First-principles data

We ran MACE-MPA-0 (machine-learned potential) on AuCoSe2 in R3m and found that its lowest optical phonon at the zone centre (negative if imaginary) is 32.03 cm⁻¹.
We ran MACE-MPA-0 (machine-learned potential) on Cu2CN2 in I4/mmm (-0.75% isotropic strain within the (100) plane) and found that its lowest optical phonon at the zone centre (negative if imaginary) is -150.3 cm⁻¹.
We ran DFT (LDA) on IrP4 in Immm and found that its lowest optical phonon at the zone centre (negative if imaginary) is 118.9 cm⁻¹.
We ran Stillinger-Weber (force field) on a sheet of MoSeTe (+4.8% biaxial strain in its plane) and found that its lowest optical phonon at the zone centre (negative if imaginary) is 136.3 cm⁻¹.
We ran DFT-PBE on a two-dimensional structure of VS2 (+2% in-plane biaxial strain) and found that its lowest optical phonon at the zone centre (negative if imaginary) is 187.7 cm⁻¹.
When GeSi3O8 in Cmmm (+1.5% biaxial strain in the (010) plane) is calculated with DFT-PBE, the lowest optical phonon at the zone centre (negative if imaginary) is 213.3 cm⁻¹.
We ran DFT-PBE on rock-salt MgS (+3% isotropic strain within the (001) plane) and found that its lowest optical phonon at the zone centre (negative if imaginary) is 153.8 cm⁻¹, its mean electronic relative permittivity is 5.381, its long-wavelength refractive index (mean over directions) is 2.320 and its birefringence (extraordinary less ordinary index) is -0.026. In experiments on unstrained MgS (B1, Fm-3m), the refractive index is 2.271 (at 589 nm). In experiments on unstrained MgS (rock-salt, Fm-3m), the electronic permittivity is 5.11.
We ran PBE+D3(BJ) on Janus SnSSe (at 4 GPa) and found that its lowest optical phonon at the zone centre (negative if imaginary) is 156.9 cm⁻¹.
When Sn7S2Se5 in C2/m is calculated with PET-MAD-S 1.6 (machine-learned potential), the lowest optical phonon at the zone centre (negative if imaginary) is -60.09 cm⁻¹.
We ran DFT (LDA) on TaAs in I41md (-2.25% biaxial strain in the (001) plane) and found that its lowest optical phonon at the zone centre (negative if imaginary) is 129.1 cm⁻¹.
We ran GFN1-xTB (tight binding) on In4PAs3 in Pmm2 (+2.4% biaxial strain in the (001) plane) and found that its lowest optical phonon at the zone centre (negative if imaginary) is 21.59 cm⁻¹.
We ran GFN1-xTB (tight binding) on Ga7P4As3 in Cm and found that its lowest optical phonon at the zone centre (negative if imaginary) is 58.25 cm⁻¹.